According to WC, B2PAs (space group #160) has a mh* (harmonic average over directions) of 0.254 mₑ.

At the WC level, LiSr2AuO4 (space group #123) (+2% (001) biaxial strain, out-of-plane dimension fixed) shows a mh* (harmonic average over directions) of 1.331 mₑ.

According to rVV10, C2As2F12N2Te4 (space group #14) (at 8 GPa) (remark: doubtful) has a mh* (harmonic average over directions) of 1.171 mₑ.

According to DFT-PBEsol, ZnGa2GeO6 (space group #146) has a mh* (harmonic average over directions) of 1.982 mₑ, an arithmetic mean of the Voigt and Reuss shear moduli of 80.43 GPa, a polycrystalline Young's modulus (Hill) of 213.4 GPa, a C11 of 360.4 GPa and a C12 of 174.3 GPa.

According to WC, Rb2MgCdF6 (space group Fm-3m) (remark: doubtful) has a mh* (harmonic average over directions) of 2.631 mₑ.

At the HSE06+D3 level, C3H12GaN (space group R3m) (at 2 GPa) (remark: doubtful) shows a mh* (harmonic average over directions) of 1.603 mₑ.

According to TASK, SiO2 (space group #14) (-2.25% (100) biaxial strain, out-of-plane dimension fixed) has a mh* (harmonic average over directions) of 3.041 mₑ.

According to HSE06+D3(BJ), C7Cl9N (space group #43) (remark: doubtful) has a mh* (harmonic average over directions) of 2.414 mₑ.

According to DFT (LDA), ordered GaSe0.75S0.25 (space group #186) has a mh* (harmonic average over directions) of 0.276 mₑ.

According to DFT-PBEsol, Cs2InBiBr6 (space group #225) ((001) in-plane biaxial strain of +1%) has a mh* (harmonic average over directions) of 0.048 mₑ, a strain energy of 1.020 meV atom⁻¹ and a mean biaxial stress (tension positive) of 0.440 GPa.

According to r2SCAN+D3(BJ)-ATM, C10H8P3O6V (space group #5) (remark: doubtful) has a mh* (harmonic average over directions) of 3.759 mₑ.

At the GLLB-SC level, IrTe6Br3 (space group #167) shows a mh* (harmonic average over directions) of 0.653 mₑ.

According to DFT-PBEsol, Ca2InSbO6 (space group #146) has a mh* (harmonic average over directions) of 3.083 mₑ, an arithmetic mean of the Voigt and Reuss shear moduli of 63.15 GPa, a polycrystalline Young's modulus (Hill) of 164.8 GPa, a C11 of 258.4 GPa and a C12 of 127.6 GPa.

At the mTASK level, UBi2O6 (space group #164) ((0001) in-plane biaxial strain of +2%) shows a mh* (harmonic average over directions) of 1.625 mₑ.

At the DFT-r2SCAN level, CaSn2Se3 (space group #164) shows a mh* (harmonic average over directions) of 0.172 mₑ and a median optical excitation energy of 3.274 eV.

At the DFT-r2SCAN level, In2SnGeO7 (space group #8) shows a mh* (harmonic average over directions) of 2.015 mₑ.

According to r2SCAN+rVV10, AgScS2 (space group #156) has a mh* (harmonic average over directions) of 0.469 mₑ.

At the r2SCAN+D3(BJ) level, CuNCO (space group P21/m) (remark: doubtful) shows a mh* (harmonic average over directions) of 1.566 mₑ.

According to DFT-PBEsol, Ca8BiPTe4Br2 (space group #21) has a mh* (harmonic average over directions) of 0.302 mₑ.

According to TASK, MgCdZn2S4 (space group #160) has a mh* (harmonic average over directions) of 0.680 mₑ.

At the DFT-PBEsol level, AgAlSe2O8 (space group #12) (at 2 GPa) (remark: doubtful) shows a mh* (harmonic average over directions) of 4.219 mₑ.

According to r2SCAN+rVV10, CdLa2MnO6 (space group R-3) (remark: doubtful) has a mh* (harmonic average over directions) of 2.920 mₑ.

At the r2SCAN+D3(BJ) level, S (space group #14) (uniaxial [001] strain of -3.6%, laterally clamped) shows a mh* (harmonic average over directions) of 1.163 mₑ, a strain energy of 2.245 meV atom⁻¹ and a σ (uniaxial, tension positive) of -0.700 GPa.

At the DFT-r2SCAN level, BeCd6Te7 (space group #146) shows a mh* (harmonic average over directions) of 0.238 mₑ, an arithmetic mean of the Voigt and Reuss shear moduli of 16.53 GPa, a polycrystalline Young's modulus (Hill) of 43.93 GPa, a C11 of 68.49 GPa and a C12 of 31.34 GPa.